With DD-r²SCANH, we obtain for tetragonal MgAl₂O₄ (I-42d) a DD-r²SCANH Eg(min. direct) − Eg(fundamental) of 0.00 eV.
Calculations on V2SiO4 (Fddd) with r²SCAN+U yield an atomic volume of 10.9 Å3/atom.
Calculations on monoclinic Cs₃YBi₂Se₆ (C2/m) with DFT-HSE06 yield a computed energy band gap of 2.39 eV.
With DFT-r2SCAN, we obtain for the monoclinic Ti₈C₃N₄(001) surface (C2/m) a surface energy γ of 1.75 J m⁻².
With r²SCAN+rVV10, we obtain for Mo2SiO7 (C2) (remark: the magnetic order is undecided) a largest atomic magnetic moment of 0.43 μB, a saturation magnetization of 0.07 T, an abs(P(EF)) of 55 % and a min(E_non-FM) − EFM of -1 meV per magnetic atom.
Calculations on monoclinic MgIrAs₂Se₆ (P2₁) with r²SCAN+rVV10 yield an E_form of -0.40 eV/atom.
With r²SCAN+DMFT at 600 K with a fixed double counting, we obtain for Mn3B (Pnma) (double counting: fixed, bands: r2scan, kelvin: 600) a smaller of the magnetic-ion shares of the valence and conduction band edge states in DMFT, taken as 0 when no gap exists or a wide band sets it of 0.00 %.
Calculations on trigonal ZnCoO₂ (P3m1) with r²SCAN+U yield an E_form of -1.47 eV/atom.
With DFT-r2SCAN, we obtain for tetragonal YMnNiSi₂ (P4/nmm) a shear modulus μ of 77 GPa and a modulus of elasticity of 188 GPa.
With DFT-r2SCAN, we obtain for trigonal GaSi₃ (P-3) a ρ_calc of 3.12 g/cm3, a signed distance to the hull of all other phases (positive above) of 31 meV atom⁻¹, a cohesive energy per atom of 4.18 eV/atom and a density of states at the Fermi level of 0.06 per eV per atom.
Calculations on trigonal Sr₆Ge (P-3m1) with DFT-r2SCAN yield a computed energy band gap of 0.00 eV.
With r²SCAN+U, we obtain for hexagonal Sr₂ZnCoO₄ (P6₃/mmc) an E_form of -2.04 eV/atom.
With DFT-HSE06, we obtain for bixbyite Ti₂O₃ (remark: the magnetic order is undecided) a largest atomic magnetic moment of 0.71 μB, a saturation magnetization of 0.11 T and a min(E_non-FM) − EFM of -1 meV per magnetic atom.
With DFT-r2SCAN, we obtain for the tetragonal Mn₂Be(312) surface (I4/mcm) a surface energy γ of 2.24 J m⁻².
Calculations on Ca3Co3Fe2O12 (I41/acd) with r²SCAN+U yield a magnetization M of 0.15 μB per atom.
With PET-MAD, harmonic, on a structure that the potential relaxed and DFT didn't, we obtain for orthorhombic ZrMo₂N₄ (Pbcm) a lowest zone-center optical phonon frequency (MLIP, imaginary shown as negative) of 49 1/cm, a maximum phonon frequency at Γ from a machine-learned interatomic potential (no NAC) of 786 1/cm, a lowest vibrational wavenumber among modes that double the unit cell (machine-learned force field, negative when imaginary) of 32 1/cm, a frequency of the most unstable phonon mode with a machine-learned interatomic potential (negative, or 0 if all modes are stable) of 0 1/cm, a maximum phonon frequency (machine-learning potential) of 786 1/cm and a mean phonon frequency ⟨ω⟩ (MLIP) of 425 1/cm.
With DFT-r2SCAN, we obtain for monoclinic Zr₃PtB₃ (P2/m) a ρ_calc of 8.64 g/cm3, a signed distance to the hull of all other phases (positive above) of 85 meV atom⁻¹, a cohesive energy per atom of 6.85 eV/atom and a density of states at the Fermi level of 0.35 per eV per atom.
Calculations on hexagonal LiZr₂PS₂ (P6₃/mmc) with DFT-r2SCAN yield an atomic volume of 18.4 Å3/atom.
Calculations on rhombohedral K₁₀LaSi₃O₁₂(NO₃) (R3) with DFT-HSE06 yield a computed energy band gap of 3.01 eV.
With r²SCAN+rVV10, we obtain for the rhombohedral S(02-21) surface (R-3) a surface energy γ of 0.18 J m⁻².
Calculations on NaFe4Sb12 (Cm) with DFT-r2SCAN yield a ρ_calc of 6.89 g/cm3, a signed distance to the hull of all other phases (positive above) of 166 meV atom⁻¹, a cohesive energy per atom of 2.85 eV/atom and a density of states at the Fermi level of 0.45 per eV per atom.
Calculations on orthorhombic Hf₃Zn₁₁ (Immm) with DFT-r2SCAN yield an atomic volume of 15.5 Å3/atom.
With DFT-r2SCAN, we obtain for Pd6Sn2Ge (P-62m) an atomic volume of 16.4 Å3/atom.
With r²SCAN+U, we obtain for orthorhombic Fe₂MoO₆ (Cmc2₁) an incompressibility of 63 GPa.
With DFT-r2SCAN, we obtain for ScTa3 (Pm) an E_form of 0.17 eV/atom.
With DFT-r2SCAN, we obtain for the hexagonal HfTi₇(10-12) surface (P-6m2) a surface energy γ of 2.21 J m⁻².
Calculations on tetragonal Tm₂Cr₂O₇ (I4₁/a) with r²SCANh (remark: 4f levels left out) yield a band gap calculated with the r2SCANh hybrid functional of 1.35 eV and a r²SCANh direct–fundamental gap difference of 0.24 eV.
Calculations on monoclinic Cs₂SrCdI₆ (P2₁/c) with r²SCAN+rVV10 yield a ρ_calc of 4.74 g/cm3, a signed distance to the hull of all other phases (positive above) of 5 meV atom⁻¹ and a cohesive energy per atom of 2.89 eV/atom.
With DFT-HSE06, we obtain for triclinic BiTiOsO₆ (P1) an E_form of -1.65 eV/atom.
With r²SCAN+rVV10, we obtain for NaLiMgTe2 (P3m1) an incompressibility of 27 GPa.
Calculations on NaSrRuSiO6 (F-43m) with DFT-HSE06 yield a computed energy band gap of 2.15 eV.
With DFT-r2SCAN, we obtain for orthorhombic SiOI₂ (Pna2₁) a ρ_calc of 3.36 g/cm3, a signed distance to the hull of all other phases (positive above) of 48 meV atom⁻¹ and a cohesive energy per atom of 3.86 eV/atom.